Computed values

In3GaP4 (space group Pm) was studied in GGA-PBEsol, where its energy of formation equals -0.24 eV/atom.
Within rSCAN, PtAuAgZn (space group No. 99) is found to have an energy of formation of -0.27 eV/atom.
TiNbGaC (space group P-6m2) was studied in PET-OMat-S (machine-learned potential), where its energy of formation equals -0.69 eV/atom.
LaAu2ZnSi2 (space group No. 164) was studied in HSE, where its energy of formation equals -0.48 eV/atom.
Within r²SCAN, InScCu4 (space group No. 216) is found to have an energy of formation of -0.31 eV/atom.
ordered Cd0.4Zn0.6S0.4Se0.6 (space group No. 160) was studied in PET-OMat-S (machine-learned potential), where its energy of formation equals -0.67 eV/atom.
Within PET-OMat-S+D3(BJ) (machine-learned potential), SrCa2As2 (space group P-3m1) is found to have an energy of formation of -1.18 eV/atom.
InGa2Al3As4Sb2 (space group No. 8) was studied in GGA-PBEsol, where its energy of formation equals -0.23 eV/atom.
SrPdTe (space group No. 216) was studied in RPA@r2SCAN, where its energy of formation equals -1.17 eV/atom.
ordered In0.625Al0.375Sb (space group No. 160) was studied in GGA-PBEsol, where its energy of formation equals -0.08 eV/atom.
BaCuScSe3 (space group P21/m) was studied in PET-MAD-S 1.6 (machine-learned potential), where its energy of formation equals -1.73 eV/atom.
TiMoGe4 (space group No. 65) was studied in OFR2, where its energy of formation equals -0.20 eV/atom.
Ag6Au2TeSe3 (space group R3) was studied in PET-OMat-S (machine-learned potential), where its energy of formation equals -0.07 eV/atom.
Ta3Si2 (space group P4/mbm) was studied in r²SCAN, where its energy of formation equals -0.60 eV/atom.
VSnTaS6 (space group P3m1) was studied in HSE (remark: doubtful: it includes the strain energy of another functional's geometry), where its energy of formation equals -0.81 eV/atom.
KGaS2 (space group No. 15) was studied in PET-OMAD-S (machine-learned potential), where its energy of formation equals -1.03 eV/atom.